Computed values

rock-salt MgSe [Fm$\bar{3}$m, #225], oxygen-on-selenium substitution, in the growth regime where the defect forms most readily by r2SCAN with HSE06 band edges => formation energy with Fermi level in mid gap 1.71 eV
LiMg2InSe4 [Pmn21], Se vacancy, site 4b at 0.25 0.33 0.12, in the growth that favours it most by r2SCAN+rVV10 with HSE06 band edges (remark: further charges may be stable) => formation energy with Fermi level in mid gap 1.74 eV
CaGeO$_{3}$ garnet, calcium-site vacancy, 16f position, fractional coordinates 0.12, 0.0, 0.25, synthesis conditions most favouring the defect by r2SCAN with HSE06 band edges (remark: further charges may be stable) => formation energy with Fermi level in mid gap 3.14 eV
Sr$_{6}$SnO$_{8}$ [Fm$\bar{3}$m, #225], strontium-on-tin antisite defect, in the growth regime where the defect forms most readily by r2SCAN with HSE06 band edges (remark: further charges may be stable) => formation energy with Fermi level in mid gap 1.73 eV
Tb$_{3}$CuSnS$_{7}$ [P6$_{3}$, #173], nickel-on-tin substitution, in the growth regime where the defect forms most readily by r2SCAN with HSE06 band edges (remark: further charges may be stable) => formation energy with Fermi level in mid gap 1.70 eV
SrSnTeO6 [P312], Sr vacancy, in the growth that favours it most by r2SCAN with HSE06 band edges => formation energy with Fermi level in mid gap 4.27 eV
NbFeSb [F$\bar{4}$3m, #216], carbon-on-antimony substitution, in the growth regime where the defect forms most readily by r2SCAN with HSE06 band edges (remark: further charges may be stable) => formation energy with Fermi level in mid gap 5.61 eV
Ag2MgSiTe4 [I-42m], Si on Mg's site, in the growth that favours it most by r2SCAN+rVV10 with HSE06 band edges (remark: further charges may be stable) => formation energy with Fermi level in mid gap 1.31 eV
paracostibite (CoSbS), oxygen-on-sulfur substitution, in the growth regime where the defect forms most readily by r2SCAN with HSE06 band edges => formation energy with Fermi level in mid gap 1.79 eV
Cu$_{2}$TiSe$_{3}$ [C2/m, #12], native selenium interstitial, in the growth regime where the defect forms most readily by r2SCAN with HSE06 band edges (remark: further charges may be stable) => formation energy with Fermi level in mid gap 2.39 eV
AuPS$_{4}$ [P$\bar{1}$, #2], chlorine-on-sulfur substitution, 2i site, fractional coordinates 0.33, 0.97, 0.83, growth regime where this defect forms most readily by r2SCAN+rVV10 with HSE06 band edges => formation energy with Fermi level in mid gap 1.01 eV
Hf$_{3}$ZrO$_{8}$ [P1, #1], aluminum-on-zirconium substitution, in the growth regime where the defect forms most readily by r2SCAN with HSE06 band edges (remark: further charges may be stable) => formation energy with Fermi level in mid gap 0.86 eV
BeCN$_{2}$ [I$\bar{4}$m2, #119], native nitrogen interstitial, chemical potentials set by the host's decomposition products by r2SCAN with HSE06 band edges => formation energy with Fermi level in mid gap 4.40 eV
ζ-Nb$_{2}$O$_{5}$, hydrogen interstitial, in the growth regime where the defect forms most readily by r2SCAN with HSE06 band edges (remark: further charges may be stable) => formation energy with Fermi level in mid gap -0.49 eV
CdGa$_{4}$Sb$_{4}$Se [R3m, #160], gallium-site vacancy, lattice site 3a (0 0 0.4), growth environment most favourable for its incorporation by r2SCAN+rVV10 with HSE06 band edges (remark: further charges may be stable) => formation energy with Fermi level in mid gap 1.15 eV
AgMg2InSe4 [Cm], Tb on Ag's site, in the growth that favours it most by r2SCAN+rVV10 with HSE06 band edges (remark: further charges may be stable) => formation energy with Fermi level in mid gap 1.53 eV